Calculated properties

Compound; Space group; Case; Functional; Result
LaSc2NO2; P-3m1; neutral N vacancy, 24-atom cell; HSE06; DOS near E_F (about ±0.4 eV) 0.270 states/eV per atom
Hf4Zr2C3O2; C2; -; r²SCAN; "DOS near E_F (about ±0.4 eV) 0.271 states/eV per atom; Hill shear modulus 122.8 GPa; VRH Young's modulus 306.4 GPa; formation energy referenced to the C2/m phases of Zr6C3O2 and Hf6C3O2 -1.950 meV/atom; polycrystalline Poisson's ratio ν (Hill average) 0.247; longitudinal sound velocity v_l (polycrystalline) 5.799 km/s"
Ta4PdIr11; Amm2; close pair; GGA-PBEsol; DOS near E_F (about ±0.4 eV) 0.403 states/eV per atom
Ta2PdAl3; P63/mmc; neutral Al-on-Pd antisite defect (Al_Pd), 36-atom cell; HSEsol; DOS near E_F (about ±0.4 eV) 0.263 states/eV per atom